DFT results

r2SCAN+rVV10 run on niobium (110) surface, bare before adsorption, with 26.1 × 10¹⁴ O atoms/cm² adsorbed, 0.92 nm² cell (remark: a rebuilt layer, which a real surface needn't reach; from a provisional projection) finished: average back-bond ICOHP to Nb before surface modification (bonds that stay intact, surface Nb that receives 3 added O) = -1.88 eV, ⟨ICOHP⟩ of intact Nb–Nb backbonds, after modification, surface Nb with 3 added O = -1.29 eV